Calculated properties

B2Ir5Mn2Zn (P4/mbm) by r2SCAN => first-neighbor distance r(Ir–B) 2.14 angstrom, first-neighbor distance r(Ir–Zn) 2.56 angstrom, first-neighbor distance r(Mn–B) 2.57 angstrom
Mn2Si (Immm) by r2SCAN => per-atom electron population of the occupied Mn(3d) states 5.8, centroid of the occupied Mn 3d PDOS (E_F = 0) -2.97 eV, per-atom electron population of the occupied Si(3p) states 3.2, centroid of the occupied Si 3p PDOS (E_F = 0) -4.45 eV
PbS (I4/mmm) by r2SCAN+rVV10 (remark: elastically unstable) => mass density 6.98 g/cm^3 [observed: PbS (galena, Fm-3m): density 7.6 g/cm³]
AgCs5Sb2 (R-3m) by r2SCAN+rVV10 => calculated lowest direct bandgap 1.63 eV, bandgap calculated with spin–orbit coupling (SOC) 1.30 eV
FeP2Sc6 (Pmc21) by r2SCAN => magnetic moment at the Fe site -2.12 μB
TaZr8 (I4/mmm) by r2SCAN => lightness in the CIE L*a*b* color space 79, CIELAB red-green coordinate a* 3, b* (CIELAB color) 2, colour coordinate C* (CIELAB) 3
CuO2Pd (Pmna) by r2SCAN shifted to the HSE06 gap => direct absorption edge (α = 1 μm⁻¹) 3.14 eV, calculated E_onset − E_g 0.22 eV, direct absorption edge (α = 10 μm⁻¹) 3.16 eV, absorption coefficient at 589 nm from direct transitions 0.00 per μm, limiting efficiency of a 0.5-micrometre-thick solar cell based on the direct absorption spectrum 2.9 %
S4SiTl4 (Cc) by r2SCAN+rVV10 => Pugh's ratio B/G 2.84, longitudinal wave velocity 2.25 km s⁻¹, transverse acoustic velocity 1.10 km s⁻¹, mean sound speed 1.24 km s⁻¹, Debye temperature 123 K, minimum phonon thermal conductivity 0.28 W m⁻¹ K⁻¹
Ac2Cs3O6Pr (C2/m) by r2SCAN => ΔE_f -2.72 eV/atom
Mg2SiSr (P4/nmm) by r2SCAN => average Sr Bader charge 1.29 e, average Mg Bader charge 0.80 e, average Si Bader charge -2.89 e
B2CoHf2 (P4/mbm) by r2SCAN => V_zz at the Hf nucleus -14.8 ×10²¹ V/m², EFG asymmetry parameter η at the Hf site 0.95, Hf NQCC (absolute value) 1205 MHz, highest-frequency Hf NQR line 233 MHz, V_zz at the Co nucleus 2.35 ×10²¹ V/m², EFG asymmetry parameter η at the Co site 0.00
Au6Cu2Pd3 (P-1) by r2SCAN => V_zz at the Cu nucleus -0.86 ×10²¹ V/m², EFG asymmetry parameter η at the Cu site 0.05, Cu NQCC (absolute value) 4.58 MHz, highest-frequency Cu NQR line 2.29 MHz
CSeY4 (P2/m) by r2SCAN => Y-4d N(E_F) per eV per Y atom 0.61, C-2p N(E_F) per eV per C atom 0.11, Se-4p N(E_F) per eV per Se atom 0.041
YCu8In3 (R3m) by r2SCAN => mean atoms-in-molecules (AIM) basin volume for Y 14.3 Å³, mean atoms-in-molecules (AIM) basin volume for Cu 13.8 Å³, mean atoms-in-molecules (AIM) basin volume for In 18.8 Å³
Li3BaMnN3 (R-3) by r2SCAN => V_zz at the N nucleus -1.22 ×10²¹ V/m², EFG asymmetry parameter η at the N site 0.42, N NQCC (absolute value) 0.602 MHz, highest-frequency N NQR line 0.514 MHz
CrGdO6V (Cc) by r2SCAN+U shifted to the HSE06 gap => static refractive index n(0) 2.35, optical dielectric constant 5.54, refractive index at a wavelength of 589 nm 2.52, Δn(λ → ∞) 0.244, optical anisotropy Δn (589 nm) 0.320, direct absorption edge (α = 1 μm⁻¹) 2.50 eV